Calculated properties

According to HSE06 hybrid DFT, a missing O atom near the interface of noncrystalline Al₂O₃ with the β-Ga₂O₃(-201) surface (3.1 Å into the β-Ga2O3 from interface 2, at a site bonded to 3 Ga) (remark: one site in one model; this method missed its lab check) has a one third of the trace of the 69Ga hyperfine tensor A, atom with the most spin, charge state +1 of 2564.9 MHz.
At the HSE06 hybrid DFT level, an N vacancy near the interface of pseudomorphic Al0.25Ga0.75N on GaN(0001) (3.5 Å into the Al0.25Ga0.75N from interface 1, the Ga face, (0001), of GaN against Al0.25Ga0.75N, at a site bonded to 1 Al + 3 Ga) (remark: one site in one model; this method missed its lab check) shows a one third of the trace of the 69Ga hyperfine tensor A, atom with the most spin, charge state 0 of 1438.6 MHz.
At the HSE06 hybrid DFT level, nitrogen vacancy near the SiO₂/GaN(1-100) interface (3.4 Å deep in GaN, measured from interface 2, 4-fold coordinated by Ga) (remark: one site in one model; this method missed its lab check) shows a one third of the trace of the 69Ga hyperfine tensor A, atom with the most spin, charge state 0 of 1349.1 MHz.
According to HSE06 hybrid DFT, defect complex of an oxygen vacancy and an added hydrogen atom near the a-Al₂O₃/a-InGa₃Zn₂O₈ heterointerface (z = 1.1 Å into amorphous InGa₃Zn₂O₈, with z = 0 at interface 1) (remark: one site in one model; the passivant doesn't stay bonded at the defect; this method missed its lab check) has a one third of the trace of the 69Ga hyperfine tensor A, atom with the most spin, charge state +2 of 2985.7 MHz.
According to HSE06 hybrid DFT, an N vacancy near the interface of Al2O3 on GaN(0001) (6.1 Å into the GaN from interface 2, the N face, (000-1), of GaN against Al2O3, at a site bonded to 4 Ga) (remark: one site in one model; this method missed its lab check) has a one third of the trace of the 69Ga hyperfine tensor A, atom with the most spin, charge state +2 of 143.2 MHz.
At the HSE06 hybrid DFT level, O vacancy near the amorphous HfO₂/amorphous InGaZn₄O₇ interface (4.0 Å from interface 2 in a-InGaZn₄O₇, coordinated by 1 Ga and 2 Zn) (remark: one site in one model; this method missed its lab check) shows a one third of the trace of the 69Ga hyperfine tensor A, atom with the most spin, charge state +1 of 3370.4 MHz.